Computed values

formula	symmetry	case	theory	remark	result
cubic AlOs	Pm3̄m, #221	substitutional Ir impurity at the Os site (IrOs)	RPBE on r²SCAN geometries	not checked against measurements	solution energy of Ir relative to bulk Ir and bulk Os -1.23 eV
interstitial metal impurity, Ca, in hydrogenated amorphous Si with 10 at.% H	-	charge 0, mean over cells' lowest sites	HSE06 on r²SCAN geometries	not checked against measurements; a learned potential made the glass; the glass settled further in some cells	incorporation energy relative to an isolated Ca atom -3.22 eV
B interstitial in a-TaC	-	relaxed from the largest voids, mean over sites	r²SCAN	not checked against measurements; a learned potential made the glass; the glass settled further at some sites	solution energy with bulk boron as the reference state 0.24 eV
hexagonal dipalladium silicide	P6̄2m, #189	substitutional Y impurity at the Pd site (YPd), the lowest of the inequivalent sites, rich limits set by the pure elements or spontaneous vacancies, ignoring other compounds	PBEsol on r²SCAN geometries	not checked against measurements	Y impurity formation energy in the Pd-rich limit, referenced to bulk Y -0.49 eV; Y impurity formation energy in the Si-rich limit, referenced to bulk Y -1.64 eV
B interstitial in a-W₅₀Si₂₀N₃₀	-	relaxed from the largest voids, mean over sites	RPBE on r²SCAN geometries	not checked against measurements; a learned potential made the glass; the glass settled further at some sites	solution energy with bulk boron as the reference state 0.17 eV
hexagonal AlTa₂C	P6₃/mmc, #194	substitutional Be impurity at the C site (BeC)	r²SCAN	not checked against measurements	dissolution energy of Be with bulk Be and diamond as reference states 2.46 eV
hexagonal tantalum(III) nitride	P6̄2m, #189	substitutional Ti impurity at the Ta site (TiTa), the lowest of the inequivalent sites, rich limits set by the pure elements or spontaneous vacancies, ignoring other compounds	PBEsol on r²SCAN geometries	not checked against measurements; may not be converged with the cell's size	Ti impurity formation energy in the Ta-rich limit, referenced to bulk Ti -1.39 eV; Ti impurity formation energy in the N-rich limit, referenced to bulk Ti -4.08 eV
orthorhombic zirconium disilicide	Cmcm, #63	interstitial Cr atom (Crᵢ)	r²SCAN	not checked against measurements	E_sol(Cr) vs. bulk Cr 0.57 eV
hexagonal zirconium boride	P6/mmm, #191	substitutional Au impurity at the B site (AuB), rich limits set by the pure elements or spontaneous vacancies, ignoring other compounds	optB86b-vdW on r²SCAN geometries	not checked against measurements; may not be converged with the cell's size	Au impurity formation energy in the Zr-rich limit, referenced to bulk Au 3.27 eV; Au impurity formation energy in the B-rich limit, referenced to bulk Au 4.85 eV
extra Ag atom in organosilicate glass (SiCOH) with one methyl group to three Si	-	charge 0, mean over cells' lowest sites	r²SCAN	not checked against measurements; the glass is a bond-switching model	solution energy with bulk silver as the reference state 2.62 eV; incorporation energy relative to an isolated Ag atom -0.25 eV
Ru2Al3	I4/mmm	Rh on Al's site, the lowest of the inequivalent sites, rich limits set by the pure elements or spontaneous vacancies, ignoring other compounds	r²SCAN	not checked against measurements	Rh impurity formation energy in the Ru-rich limit, referenced to bulk Rh 0.65 eV; Rh impurity formation energy in the Al-rich limit, referenced to bulk Rh 1.93 eV
Zn interstitial in a-Ru₇₀Ta₃₀	-	relaxed from the largest voids, mean over sites	RPBE on r²SCAN geometries	not checked against measurements; a learned potential made the glass	solution energy with bulk zinc as the reference state 0.18 eV
hexagonal molybdenum monophosphide	P6̄m2, #187	interstitial C atom (Cᵢ), most stable site, C taken from CH4 with release of H2	r²SCAN+rVV10 on rescaled r²SCAN geometries	not checked against measurements	dissolution energy neglecting zero-point vibrations 5.16 eV; energy of dissolution (r2SCAN ZPVE included) 4.59 eV
NbAl3	I4/mmm	Mn on Nb's site, rich limits set by the pure elements or spontaneous vacancies, ignoring other compounds	RPBE on r²SCAN geometries	not checked against measurements	Mn impurity formation energy in the Nb-rich limit, referenced to bulk Mn 1.12 eV; Mn impurity formation energy in the Al-rich limit, referenced to bulk Mn -0.55 eV
cubic tantalum(IV) carbide	Fm3̄m, #225	substitutional Sc impurity at the Ta site (ScTa), rich limits set by the pure elements or spontaneous vacancies, ignoring other compounds	RPBE on r²SCAN geometries	not checked against measurements	Sc impurity formation energy in the Ta-rich limit, referenced to bulk Sc -1.87 eV; Sc impurity formation energy in the C-rich limit, referenced to bulk Sc -2.28 eV
Ta5N6	P63/mcm	interstitial Ge	RPBE on r²SCAN geometries	not checked against measurements	E_sol(Ge) vs. bulk Ge 4.77 eV